Computed values

compound & symmetry & case & functional & remark & result \\
\hline
Al4PAsSb2 & I-4 & - & DFT (LDA) & - & harmonic average of the effective mass of holes over crystal directions 0.248 m0; G$_{VRH}$ 36.06 GPa; aggregate Young's modulus Y (VRH) 91.91 GPa; elastic constant C$_{11}$ 100.9 GPa; elastic constant C$_{12}$ 51.19 GPa \\
BaBeS$_{2}$ & P3m1 & - & DFT-PBEsol & - & harmonic average of the effective mass of holes over crystal directions 0.745 m0 \\
AgBP$_{2}$S$_{6}$ & - & atomically thin sheet, biaxially strained in plane by +0.75% & DFT-PBEsol & - & harmonic average of the effective mass of holes over crystal directions 0.817 m0 \\
ordered YSc$_{0.5}$In$_{0.5}$N$_{2}$ & R3m & - & r²SCAN+rVV10 & - & harmonic average of the effective mass of holes over crystal directions 0.441 m0 \\
Al8P7As & R3m & +1.5% biaxial strain in the (0001) plane, other dimensions held & DFT-PBE & - & harmonic average of the effective mass of holes over crystal directions 0.408 m0; strain energy 5.655 meV per atom; avg. in-plane stress (+ = tension) 2.826 GPa \\
SnZnO$_{2}$ & P4mm & - & SCAN & - & harmonic average of the effective mass of holes over crystal directions 1.019 m0 \\
LuGaO$_{3}$ & C2/m & - & WC & doubtful & harmonic average of the effective mass of holes over crystal directions 1.216 m0 \\
Sr$_{3}$VMnO$_{8}$ & R3m & - & LDA+U & - & harmonic average of the effective mass of holes over crystal directions 3.182 m0; highest spin moment of any atom 1.884 μB \\